DFT results

## GeBi₂Sb₂Se₇ [P3m1]
r2SCAN+rVV10 results
computed band gap: 0.40 eV

## tetragonal strontium molybdenum trioxide
WC results
density of states within about 0.4 eV of the Fermi level: 0.372 states/eV per atom

## Cd3Zn2Te4Se [Cm], at 6 GPa
DFT-r2SCAN results
electron effective mass: 0.12 m_e

## intermetallic NiCuAl₂ [Imm2]
PET-OMat-S (machine-learned potential) results
volume: 13.0 Å³/atom

## La₃LuTe₂SeS [Pm]
WC results
density of states within about 0.2 eV of the Fermi level: 0.398 states/eV per atom

## lead strontium tantalum selenide (Pb₃SrTa₂Se₉) [P-3m1]
DFT-r2SCAN results
electron effective mass: 0.30 m_e

## NbPtAg3Pd [Pm], Amm2 order
DFT-PBEsol results
volume: 16.0 Å³/atom

## In₂AsAl₂P₅ [I-4m2]
DFT-PBEsol results
lowest optical phonon at the zone centre (negative if imaginary): 49.49 cm⁻¹

## intermetallic Ta₄Mo₃ [I4mm]
DFT-r2SCAN results
density of states within about 0.2 eV of the Fermi level: 0.815 states/eV per atom
energy relative to the C2/m structure: 44.14 meV/atom

## palladium silver germanide (Pd₈AgGe₂) [C2/m]
DFT-r2SCAN results
density: 10.88 g/cm³
mean distance to the nearest neighbour: 2.499 Å
lattice constant a: 14.14 Å
lattice constant b: 4.004 Å
lattice constant c: 6.446 Å
β of the conventional cell: 112.5 °

## intermetallic YHfPt₂ [P4/mmm]
SOGGA results
remark: without LO-TO splitting
highest zone-center phonon: 180 cm-1

## beryllium zinc sulfide (BeZn₃S₄) [P-43m]
HSE06+BSE results
refractive index at 589 nm with excitons: 2.552

## K₂Au₄AsP [C2], I-4 ordering
DFT-r2SCAN results
computed band gap: 0.55 eV

## rubidium dibromoiodate [R-3m]
DFT-PBEsol results
electron effective mass: 0.82 m_e

## LaScO₂Se [Cmcm], uniaxially strained by +1.2% along [100]
DFT-PBEsol results
computed band gap: 2.12 eV

## MgSnF6 [R-3]
HSE06+BSE results
binding energy of the lowest direct exciton: 2.793 eV
energy of the lowest bright exciton: 5.300 eV
refractive index at 589 nm with excitons: 1.428

## Zn₅HgSe₃Te₃ [P3m1], at 1 GPa
DFT-PBEsol results
volume: 25.6 Å³/atom

## SrRuTeO₆ [P-31c]
PBEsol+SOC results
remark: doubtful: it includes the strain energy of another functional's geometry
energy relative to the P312 order: -0.005 meV/atom

## Ti₃B₂O [C2/m]
DFT-r2SCAN results
density: 4.653 g/cm³
mean distance to the nearest neighbour: 2.197 Å
lattice constant a: 5.396 Å
lattice constant b: 9.355 Å
lattice constant c: 5.432 Å
β of the conventional cell: 109.4 °

## cesium potassium rubidium selenide (Cs₃KRb₂Se₆) [Imm2]
DFT-HSE06 results
computed band gap: 2.28 eV

## carbon dioxide [P4₂/mnm]
SevenNet-0+D3(BJ) (machine-learned potential) results
remark: doubtful: it relaxed to a cell whose proportions differ from the given one's by over 8%
elastic constant C11: 11.51 GPa
elastic constant C12: 14.41 GPa
elastic constant C13: 10.54 GPa
elastic constant C33: 43.05 GPa
elastic constant C44: 8.45 GPa

## intermetallic La₅Ag₄Sn [P4/mmm]
vdW-DF3-opt2 results
density of states within about 0.2 eV of the Fermi level: 1.074 states/eV per atom

## holmium potassium selenide (HoKSe₂) [R-3m]
DFT-PBEsol results
density: 5.364 g/cm³
mean distance to the nearest neighbour: 2.952 Å
lattice constant a: 4.149 Å
mean distance from the K site to its 6 nearest neighbours: 3.265 Å

## intermetallic Ti₅Pb₃ [P6₃/mcm], ε = +2.4% along [0001], all other strain components zero
DFT-r2SCAN results
density of states within about 0.4 eV of the Fermi level: 0.985 states/eV per atom
energy relative to the unstrained cell: 6.162 meV/atom
uniaxial stress, positive in tension: 4.441 GPa